{"formula": "CdGe₂O₅", "sg": "P1̄", "case": "(100) face, 9.7 Å thin film", "xc": "r2SCAN+D3(BJ)-ATM", "surface energy [J/m2]": 1.40}